Computed values

Formula & Symmetry & Functional & Real relative permittivity (n² − k²) at 633 nm & Dielectric loss factor ε″ at 633 nm wavelength \\
\hline
Nb5Bi4 & I4/m & r2SCAN meta-GGA & 3.2 & 21 \\
Pd2Cu5Au5 & C2/m & r2SCAN meta-GGA & -10 & 13 \\
HfTaV4 & F-43m & r2SCAN meta-GGA & 7.5 & 38 \\
tetragonal ZrNbMn$_{2}$ & P4/mmm & r2SCAN meta-GGA & 1.2 & 19 \\
tetragonal ScCuP$_{2}$ & P4/nmm & r2SCAN meta-GGA & 1.8 & 17 \\
CuAuAl & C2/m & r2SCAN meta-GGA & -15 & 12 \\
Hf2ZrN & Pnna & r2SCAN meta-GGA & 1.8 & 19 \\
cubic Ba$_{3}$Nb$_{4}$O$_{12}$ & Im$\bar{3}$m & r2SCAN meta-GGA & 1.1 & 0.20 \\
orthorhombic Ni$_{5}$Ga$_{3}$Sn$_{2}$ & Cmcm & r2SCAN meta-GGA & 0.92 & 14 \\
hexagonal Zr$_{2}$Ta$_{3}$Ir & P6$_{3}$/mmc & r2SCAN meta-GGA & -4.3 & 30 \\
rhombohedral Rh$_{2}$Au$_{2}$Zn$_{3}$ & R$\bar{3}$m & r2SCAN meta-GGA & -5.4 & 22 \\
trigonal NbW$_{3}$Be$_{8}$ & P3m1 & r2SCAN meta-GGA & 2.6 & 28 \\
hexagonal Ta$_{4}$AuC$_{3}$ & P6$_{3}$/mmc & r2SCAN meta-GGA & 1.2 & 22 \\
tetragonal La$_{12}$MgAl$_{3}$ & P4/mmm & r2SCAN meta-GGA & -16 & 28 \\
monoclinic Co$_{4}$Al$_{5}$Si & C2/m & r2SCAN meta-GGA & -4.2 & 11 \\
rhombohedral Y$_{4}$AuZn$_{2}$Al & R$\bar{3}$m & r2SCAN meta-GGA & 2.2 & 18 \\
tetragonal LaIn$_{5}$Al & P4/mmm & r2SCAN meta-GGA & -15 & 17 \\
orthorhombic Ti$_{3}$Pt$_{2}$Si$_{3}$ & Cmcm & r2SCAN meta-GGA & 2.4 & 21 \\
monoclinic Hf$_{2}$Cu$_{7}$ & C2/m & r2SCAN meta-GGA & -7.1 & 20 \\
tetragonal BaNi$_{2}$Ge$_{2}$ & I4/mmm & r2SCAN meta-GGA & -4.8 & 9.0 \\
monoclinic ordered PdSn$_{0.5}$Si$_{0.5}$ & P2$_{1}$/m & r2SCAN meta-GGA & -3.1 & 20 \\
hexagonal CaLaNi$_{8}$B$_{2}$ & P6/mmm & r2SCAN meta-GGA & -2.4 & 25 \\
cubic Fe$_{5}$Co$_{3}$ & Im$\bar{3}$m & r2SCAN meta-GGA & -0.56 & 18 \\
tetragonal MgNiRh$_{2}$C & P4/mmm & r2SCAN meta-GGA & -6.1 & 26 \\